| formula | symmetry | method | remark | energy of formation [eV/atom] |
|---|---|---|---|---|
| Ba2 Cl6 Cs1 Na1 | R3 | r²SCAN | - | -2.56 |
| Ag1 Ni1 Ru1 Ta1 | Pmmm | r²SCAN | - | -0.01 |
| antiperovskite Cr3PtN | - | HSE06 | not the ground state; doubtful | 0.37 |
| Al1 C4 Ru1 Zr6 | P-6m2 | rev-vdW-DF2 | doubtful: it includes the strain energy of another functional's geometry | -0.77 |